A Ga atom (neighbours O at 1.81, 1.84, 1.85 and 1.88 Å; nearest metal Ga at 3.04 Å; 4.34 Å from the defect) at an O vacancy (charge +1; the missing O was bonded to 2 Ga and 1 Zn; nearest metals Ga at 1.7 Å, Ga at 1.8 Å, Zn at 3.3 Å, Ga at 3.9 Å and In at 3.9 Å) in low-density amorphous InGaZnO4 (5.24 g/cm³) was studied in HSE06 on r2SCAN geometries (remark: a learned potential made the glass; this form is never the stable one in HSE06), where its integrated s spin density within the atom's PAW sphere equals 0.005 electrons, its p-projected spin density integrated over the atomic PAW sphere equals 0.004 electrons and its atomic d spin population ρ_d within the PAW radius equals 0.001 electrons.